Computed values

Si₂H₆(a) → SiH₃SiH₂(a) + H(a) on Si-terminated TaSi₂(101̄2) predosed to a coverage of 9.2 Cl atoms/nm², 1.53 nm² cell
functional: harmonic transition-state theory on RPBE//rev-vdW-DF2
remark: the surface itself rearranges; the layer rearranges into a lower form than its reference; it may split as it lands; the layer has a lower arrangement that the search missed; counts from the reactant's rearranged layer; the top may be too high, as its layer is in a higher form than the reactant's; may include a further rebuilding of the surface; the layer is metastable; no saddle was found on the path; the reactant is unbound in this method, so this means little
log10(kf/s⁻¹) at 200 °C: -15.8
log10(kf/s⁻¹) at 300 °C: -11.2
log10(kf/s⁻¹) at 400 °C: -8.0

interstitially incorporated Ni in H-containing amorphous SiOCN (11% H), Fermi level at mid-gap
functional: PBEsol on r²SCAN geometries
remark: not checked against measurements; the glass is a bond-switching model
most stable charge state: 0.00 e

interstitial carbon near the interfaces of SiO₂ on the polar basal faces of 4H-SiC, 4.5 Å into the amorphous SiO2 from interface 2, the C face, (000-1), of 4H-SiC against SiO2, bonded to 1 O + 1 Si at charge +2, bonded to 1 O + 2 Si at charge -2
functional: TASK
remark: one site in one model; includes a wider rearrangement of the stack; its rebonding leaves an atom further out short of a bond; involves a charge that breaks a bond of the interface's own; not converged with the cell's size; the same calculation in HSE06 missed its lab check
thermodynamic transition level ε(0/-1) relative to the 4H-SiC valence band maximum: 2.48 eV

(0001) surface of AlN with three fluorine atoms for every four outermost aluminum atoms, C atom (in C3H9Si; bonded to 3 H and Si; one of 3 alike) of reacted SiMe3Cl (split into C3H9Si (on F) and Cl (on Al)), coverage 1.00 per nm²
functional: PBEsol ΔSCF on r²SCAN+rVV10 geometries
remark: its lab check passed, but had no case like this; the slab has an unscreened polarization field; the slab's own field lowers the top's lines by roughly 0.55 eV against the substrate's; other products may be lower
C 1s binding energy (referenced to the vacuum level of the adsorbate-free surface, calibrated to one measured line): 289.42 eV

(001)-oriented polar orthorhombic HfO₂ (space group Pca2_1) between short-circuited (110)-oriented molybdenum electrodes, 8 cation planes thick, bcc Mo strained to fit the film, abrupt single-domain model, polarization counted from cubic fluorite, with 1 O added for each outermost cation at its top interface, polarized toward the top interface
functional: r²SCAN+rVV10
remark: not checked against measurements
normal component of the zero-field polarization for the geometry of the film's central layers, measured from centrosymmetric cubic fluorite: 54.6 μC/cm2
electric displacement at the centre of the film: 54.7 μC/cm2
through-thickness strain in the middle of the film relative to bulk strained to the same in-plane lattice: 0.0 %
average out-of-plane polar off-centering of cations relative to anions in the bulk: 0.29 Å

hydroxylated α-cristobalite SiO₂(101) (single silanols, 4.9 OH/nm²), band of the Si-O stretch of OH bonded to Si (mixed with the bend of OH bonded to Si; motion of the slab's own bonds; the lower in wavenumber of 2 such; one mode per cell) at the reacting site before the step O-MoCl4* + SiH4 → O-MoHCl3* + SiH3Cl (earlier: MoCl5 binds at O-H and loses Cl as HCl), 1.6 nm² cell
functional: DFT (PBEsol)
average bond length for the stretching mode: 1.633 Å

the reaction Ni(iPr-dad)* → Ni(CH3CH(CH2)NCHCHNCH(CH3)CH3)* + H* on Al-terminated NiAl(100), iPr-dad: 1,4-diisopropyl-1,4-diazabutadiene
functional: rev-vdW-DF2
remark: this method missed its lab check
activation energy from the adsorbed reactant: 1.26 eV

bulk ScF3 [Pm-3m], etch reaction ScF3(s) + 3 NH3(g) → Sc(NH2)3(g) + 3 HF(g)
functional: rev-vdW-DF2//r²SCAN+rVV10
remark: only r2SCAN+rVV10 has a lab check's verdict
overall energy of reaction per atom etched: 7.32 eV

a shorted capacitor of polar (Pca21) Hf0.5Zr0.5O2 (001) between W(110) electrodes, 8 cation planes thick, ordered alloy, bcc W strained to fit the film, abrupt single-domain model, polarization counted from cubic fluorite, with Mg in place of all the outermost cations and 1 O removed for each outermost cation at its top interface, polarized toward the top interface
functional: r²SCAN+rVV10
remark: not checked against measurements; the film became distorted at an interface
out-of-plane E-field in the film (negative if depolarizing): 4.2 MV/cm

bare Pt(111), Cl atom (bonded to Hf, and to Pt of the surface; one of 3 alike) of intact adsorbed HfCl4, coverage 0.94 per nm²
functional: PBEsol ΔSCF on r²SCAN+rVV10 geometries
remark: not checked against measurements
Cl 2p3/2 BE shift (after adding the work function of the surface without adsorbates, reference: Cl attached to Hf in HfCl₄ vapor): -2.21 eV

rutile stannic oxide, Co_Sn, charge -1, spin 2, about D2h symmetry, nucleus: Sn with 6 O at 2.04 to 2.09 Å, 3.15 Å from the atom with the most spin, mean of 2 alike
functional: PBEsol on HSE06 geometries
spin density integrated over the atom's Voronoi cell: 0.000 electrons

amorphous phase of In-Ga-Zn-O with 3:1:2 cation stoichiometry, O atom (bonded to 1 In and 2 Ga; to 2 In and 2 Ga without the defect; 2.60 Å from the defect) at an O vacancy (charge +2; the missing O was bonded to 1 In, 2 Ga and 1 Zn; nearest metals Zn at 2.2 Å, Ga at 2.3 Å, Ga at 2.4 Å, In at 2.5 Å and Zn at 3.4 Å)
functional: HSE06 on r²SCAN geometries
remark: such values missed their lab check; a learned potential made the glass
¹⁷O quadrupole coupling constant (C_Q): 5.60 MHz

amorphous In-Ga oxide (In:Ga = 1:1), In atom (neighbours O at 2.05, 2.08, 2.17 and 2.24 Å; H at 1.75 Å; nearest metal Ga at 3.14 Å; 1.75 Å from the defect) at an O vacancy with one H 3.4 Å away (charge -1; as H on metal; the missing O was bonded to 3 In and 1 Ga; the metals nearest to the vacant site are In at 1.5 Å, In at 2.0 Å, Ga at 2.2 Å, In at 3.3 Å and Ga at 3.6 Å)
functional: r²SCAN ΔSCF
remark: not checked against measurements; a learned potential made the glass; metals trap two of the electrons, and in HSE06 such forms are almost never as stable as charge +1; without the cell's charged background, about 0.2 eV higher per unit of positive charge
In 3d XPS binding energy shift vs. the mean over In atoms in the defect-free film: -0.24 eV

Sb_i in amorphous AlN, Fermi level at mid-gap
functional: r2SCAN meta-GGA
remark: not checked against measurements; a learned potential made the glass
most stable charge state: 1 e

unpassivated (110) face of rutile-structured TiO₂, ordered monolayer of the phosphonic acid C11H25O4P (R-PO(OH)2 → RPO3H* + H*, R = 11-hydroxyundecyl, H* on a surface anion), 5.23 molecules per nm², 2 per cell
functional: BEEF-vdW on rev-vdW-DF2 geometries
remark: this kind of calculation missed its lab check; sensitive to the slab's thickness; such changes were mostly too negative; not every molecule is bonded to the surface; protons moved, so the layer isn't quite the equation's product
Φ_coated − Φ_uncoated (step in E_vac at zero band bending): -0.15 eV

Si(001)/SiO₂/HfO₂ stack, O atom (bonded to 2 Si at 1.65 to 1.66 Å with an angle of 142°; 5.8 Å from the defect's centre; 0.1 Å into the Si from the Si/SiO2 interface at the channel's upper face) at interstitial H (charge 0; spin moment 1 μB; 1.4 Å into the amorphous SiO2 from the Si/SiO2 interface at the channel's upper face) in a stack
functional: PBEsol ΔSCF on HSE06 geometries
remark: atoms' shifts narrowly missed their lab check; one small model of the interface; the mean of any spin-split line
O 1s BE shift vs. the same atom without the defect: -0.02 eV